Calculated properties

PET-OMat-S (machine-learned potential) run on SrAgIn2Sn (I4mm, No. 107), neutral Sr vacancy, 25-atom cell, μ_i = μ_i(pure element) finished: formation energy E_f = 2.56 eV
HISS run on Pb3Sn2SeTe4 (Imm2, No. 44) finished: calculated min. direct gap = 0.670 eV
PET-OMAD-S (machine-learned potential) run on In2GaAl3Sb6 (P-4m2, No. 115), neutral Sb-on-In antisite, 24-atom cell, μ_i = μ_i(pure element) finished: formation energy E_f = 1.16 eV
DFT-PBEsol run on SrCu2O2 (I41/amd, No. 141), Rb incorporated on the Sr sublattice, site fraction 1/6 finished: M_tot per cell = 1 μ_B, maximum local spin moment = 0.102 μ_B
DFT-r2SCAN run on HfNi4Al3 (P4/mmm, No. 123), neutral Hf vacancy, periodic cell with 32 atoms finished: N(E) within ~0.4 eV of E_F = 0.557 states/eV per atom
GW (G0W0 from r2SCAN) run on MgMnCr4Se8 (I-4m2), Co substituting for Cr, 1 in 8 finished: calculated width of the largest electronic gap close to E_F = 1.438 eV, calculated HOMO-LUMO energy gap ΔE_HL = 1.438 eV
r2SCAN+SOC run on BaPd2Au (11-20) surface (R-3m, No. 166), thickness t = 6.9 Å finished: surface energy = 0.97 J/m^2
DFT-r2SCAN run on edgarite (Nb3FeS6) (P6322, No. 182), Cr incorporated on the Fe sublattice, site fraction 1/4 (remark: doubtful: the run may have ended in a false, metastable or unconverged electronic or spin state) finished: cell length a = 5.774 Å, unit-cell edge length c = 11.87 Å, ⟨d_NN⟩ (dopant site, 6-fold coordination) = 2.413 Å, atomic volume change ΔΩ/Ω_0 = 1.114 %